| compound | system | method | remark | energy relative to 0.5 anatase TiO2 + 0.5 rutile SnO2 [meV per formula unit] |
|---|---|---|---|---|
| (001) TiO₂/SnO₂ SL (anatase) | period of 1 + 1 cation planes, relaxed to zero stress | DFT (PBEsol) | not checked against measurements | 229.9 |